Calculated properties

compound; symmetry; system; method; remark; result
loss of O⁺ from gas-phase MoO₂Cl(NH₂)⁺ leaving neutral MoOCl(NH₂); -; -; ωB97M-V//ωB97X-D3(BJ); "not checked against measurements; a ground state's spin is unsure"; dissociation energy D_0 9.60 eV
ZnInGaO₄; R3m, #160; Na at the In position, ordered model, charge -2, no free-carrier scattering, 1e20 defects/cm³, averaged over directions; r2SCAN + T-matrix and Boltzmann transport; "this method missed its lab check on dopants that give free carriers; the defect's scattering is probably a little low; the change in the bonds probably reaches beyond the atoms calculated; the real, disordered material conducts heat much less well"; "lattice contribution to the thermal conductivity at 200 K 33.9 W/m·K; lattice contribution to the thermal conductivity at 400 K 15.3 W/m·K; lattice contribution to the thermal conductivity at 600 K 9.99 W/m·K"
α-quartz SiO2(0001) with 9.7 F per nm²; -; etch step (*O)2SiF2 + HF(g) + HF(g) → (*O)SiF3 + *OH + HF(g) (HF breaking the Si-O back bond, with a second HF as the proton's relay), 1.44 nm² cell; rev-vdW-DF2//r2SCAN+rVV10; r2SCAN+rVV10 missed its lab check on barriers; "forward barrier from the adsorbed state 0.89 eV; transition-state energy relative to the separated reactants 0.38 eV; backward activation energy E_a,b (adsorbed products as reference) 0.64 eV"
zinc-blende SiGe; -; Si monovacancy neighboring a Ge monovacancy, an ordered alloy, charge -2, spin 1, about Cs symmetry, nucleus: Ge with 3 Si at 2.41 to 2.42 Å, with the most spin, mean of 2 alike; PBEsol on HSE06 geometries; not a gapped ground state in this method; net spin within the atom's Voronoi cell 0.215 electrons
Hf; P6₃/mmc, #194; shear displacement of 1/3[1̄1̄23] across the (112̄2) slip plane; r2SCAN; not checked against measurements; "unstable SFE with both in-plane and out-of-plane relaxation 998 mJ/m²; fraction of the full slip at which the generalized stacking fault energy peaks, also relaxed laterally 0.69"
gaseous RuF6⁺; -; quartet, cation of: ruthenium hexafluoride; ωB97M-V//ωB97X-D3(BJ); "the doublet is spin-contaminated, so the true gap may differ much; a ground state's spin is unsure; the ion may have a lower form"; ΔE_el(quartet → doublet) 0.00 eV
β-Si3N4(0001) with 6.0 OH and 6.0 NH per nm²; -; "surface O atom (bonded to Si, and to Hf of the adsorbate; accepting an H bond from N; level with the adsorbate-free surface's top heavy atom) beside the adsorbed product of the step O-H* + Hf(NMe2)4 → O-Hf(NMe2)3* + HNMe2, coverage 0.67 per nm²"; r2SCAN on r2SCAN+rVV10 geometries; "the surface is metastable, as it has a lower form; the product may have lower forms"; "ground-state Bader charge of O -1.52 e; Bader charge of O with the core hole (hole charge included) -0.88 e"
baddeleyite-type HfO₂; -; Si at the Hf position neighboring N at the O position, charge -1, at a 4-fold site of O, C1 symmetry, local vibrational mode: the highest of 2, mainly a stretch of O-Si; PBEsol at r2SCAN's lattice; its lab check passed, but had no case like this; harmonic wavenumber ν̃ 842 cm⁻¹
Si2H6 adsorbed on Si-terminated CoSi2(111); -; -; rev-vdW-DF2; "this method missed its lab check on binding energies; an adsorbed state has a lower form, perhaps behind a barrier"; "Gibbs free energy change on adsorption (harmonic) at 200 °C and 10 Pa 0.74 eV; Gibbs free energy change on adsorption (harmonic) at 300 °C and 10 Pa 0.95 eV; Gibbs free energy change on adsorption (harmonic) at 400 °C and 10 Pa 1.16 eV"
diamond cubic Si; -; Mn interstitial, charge 0, spin 3/2, about C3v symmetry, nucleus: Si with 4 Si at 2.36 to 2.42 Å and 1 Mn at 2.70 Å, 2.7 Å from the atom with the most spin, mean of 3 alike; HSE06; -; "net spin within the atom's Voronoi cell -0.022 electrons; s contribution to the site's PAW-sphere spin magnetisation 0.001 electrons; d-orbital spin population in the atom's PAW sphere -0.002 electrons"
bare Mo(110); -; "surface Mo atom (bonded to 10 Mo, and to C and Co of the adsorbate; level with the adsorbate-free surface's top heavy atom) beside the adsorbed product of the step CoCp(CO)2 → Co(C5H5)(CO)* + CO*, coverage 0.89 per nm²"; r2SCAN ΔSCF on r2SCAN+rVV10 geometries; "its lab check passed, but had no case like this; the product may have lower forms"; "Mo 3d5/2 XPS peak position on a Fermi-referenced binding-energy scale calibrated with one measured line 227.85 eV; Mo 3d5/2 binding energy shift relative to the substrate peak -0.05 eV; initial-state term of ΔE_B(Mo 3d5/2) relative to the substrate line -0.01 eV; final-state contribution to the Mo 3d5/2 core-level shift relative to the substrate peak -0.04 eV"
CH₂NH₂(ads) → CH₂(ads) + NH₂(ads) on IrSi(011) with Si termination, axes b < a < c; -; -; rev-vdW-DF2; -; "breaking C-N bond distance at the TS 2.15 Å; magnitude of the imaginary frequency at the transition state in the rigid-slab approximation 371 cm⁻¹; net QTAIM charge on the adsorbate in the transition state -0.57 e; ZPE correction to the forward barrier -0.12 eV"
wurtzite CdS; P6₃mc, #186; Hf at the Cd position, with the pure elements as reservoirs; rev-vdW-DF2 with HSE06 band edges; not checked against measurements; "ΔH_f (E_F = E_VBM + E_g/2) -1.84 eV; energetically most favorable charge state, Fermi level halfway between VBM and CBM 2 e"
EtOH adsorbed on Ru(0001), with a quarter layer of O in hcp hollows (2×2); -; coverage 0.99 per nm², intact; r2SCAN+rVV10; -; "deformation energy of the surface 0.05 eV; adsorbate distortion energy 0.04 eV; interaction energy between the deformed adsorbate and the deformed surface -1.32 eV; ΔE_c,nl on adsorption (nonlocal dispersion term) -0.34 eV"
F/H-terminated GaN(101̄0) (one F per surface Ga, one H per surface N); -; etch step *NH + HF(g) → F (on 1 Ga) + *NH-H (HF splitting its H-F bond), 0.99 nm² cell; HSE06-D3(BJ)//r2SCAN+rVV10; -; "calculated thin-slab energy gap before the reaction step, taking surface states into account 3.85 eV; E_HOMO (slab, before reaction, vs. vacuum) -8.71 eV; slab LUMO energy vs. vacuum before the reaction step -4.86 eV; calculated transition-state bandgap of the thin slab with surface states 3.86 eV; calculated electronic band gap of the product-adsorbed thin slab, with surface states included 3.86 eV"
gas-phase silyl group transfer between NiCl₂ and SiH₄ producing Ni(SiH₃)Cl and HCl; -; -; transition-state theory with Eckart tunneling on PW6B95-D3(BJ)//ωB97X-D3(BJ); not checked against measurements; "common logarithm of the high-pressure limiting rate coefficient in cm³ molecule⁻¹ s⁻¹ at 100 °C -26.4; common logarithm of the high-pressure limiting rate coefficient in cm³ molecule⁻¹ s⁻¹ at 200 °C -23.2; common logarithm of the high-pressure limiting rate coefficient in cm³ molecule⁻¹ s⁻¹ at 300 °C -21.0; common logarithm of the high-pressure limiting rate coefficient in cm³ molecule⁻¹ s⁻¹ at 400 °C -19.5"